Simulation summary

When Bi16FeGe16Te47 (No. 1) is calculated with r2SCAN+rVV10 (remark: the magnetic order is undecided), the net moment is 0.05 μB per atom.
We ran revTPSS on WGe2 (No. 62) and found that its net moment is 0.00 μB per atom.
We ran r2SCAN on Hf15RuO32 (No. 1) (remark: the magnetic order is undecided) and found that its net moment is 0.04 μB per atom.
We ran r2SCAN on SrRh2Ga3 (No. 191) and found that its net moment is 0.00 μB per atom.
We ran r2SCAN on ThCu4Au (No. 216) and found that its net moment is 0.00 μB per atom.
When Sr2Pb(AsO4)2 (No. 166) is calculated with PBEsol, the net moment is 0.00 μB per atom.
When Na2Sn3I8 (No. 12) is calculated with r2SCAN+rVV10, the net moment is 0.00 μB per atom.
We ran r2SCAN on NaPd6Zn2 (No. 136) and found that its net moment is 0.00 μB per atom.
We ran PBEsol on O'3-NaNiO2 (No. 12) and found that its net moment is 0.00 μB per atom.
We ran r2SCAN on Ni2ZrIn (No. 194) and found that its net moment is 0.00 μB per atom.
We ran r2SCAN+rVV10 on Sc2CuAl (No. 123) and found that its net moment is 0.00 μB per atom.
We ran r2SCAN0 on Ba7Al16SnO32 (No. 143) and found that its net moment is 0.00 μB per atom.
We ran r2SCAN on triclinic Ag2Mo2O7 and found that its net moment is 0.00 μB per atom.
When AgBi5Nb4O18 (No. 8) is calculated with HSE06, the net moment is 0.00 μB per atom.
We ran r2SCAN+D4 on bcc Ta and found that its net moment is 0.00 μB per atom.
We ran HSE06+D3 on B1 MgS and found that its net moment is 0.00 μB per atom.